Simulation summary

F/Si(100)-(2×1) with F-Si-Si-F dimers, etch step (*Si)2(*SiF)Si• + SF4(g) → (*Si)2(*SiF)SiF + SF3(g) (the dangling bond taking F from SF4), supercell cross-section 1.18 nm² | RPBE//r2SCAN+rVV10 (remark: not checked against measurements) | E_ads of the reactant (negative if bound) 0.30 eV | relative energy of the adsorbed product state (separated reactants = 0) -1.47 eV
(0001)-oriented α-Al2O3 with a hydroxylated surface, 15.3 bridge-bonded OH per nm², reaction O-AlBr2* + H2O → O-AlBr(OH)* + HBr (co-reactant's ligand exchange; following O-H* + AlBr3 → O-AlBr2* + HBr; the grafted Al is bonded to one O and two OH of the surface), periodic surface cell, 1.37 nm² | RPBE//r2SCAN+rVV10 (remark: not checked against measurements) | reactant adsorption energy (negative if bound) -0.25 eV
β-Si3N4(0001) surface with 6.0 NH2/nm² and 6.0 NH/nm², reaction N-H* + W(NtBu)2(NMe2)2 → N-W(NtBu)(NHtBu)(NMe2)2* (addition across a double bond), slab area 1.50 nm² per cell | r2SCAN+rVV10 (remark: not checked against measurements) | E_ads before reaction (negative = bound) -0.84 eV | reaction energy ΔE_r with respect to the isolated reactants -0.05 eV | ΔE from the isolated reactants to the product at the lowest-energy site found -0.35 eV
α-SiO2 (cristobalite) (101) functionalized with 4.9 NH2 groups per nm², etch step (*O)2SiF2 + HF(g) → (*O)SiF3 + *OH (HF breaking the Si-O back bond, with a neighbouring group of the surface as the proton's relay; once the site has reacted with 1 HF), supercell cross-section 1.63 nm² | rev-vdW-DF2//r2SCAN+rVV10 (remark: not checked against measurements; the surface is metastable, as it has a lower form) | E_ads of the reactant (negative if bound) -0.63 eV | ΔE_rxn from isolated reactants to product -0.44 eV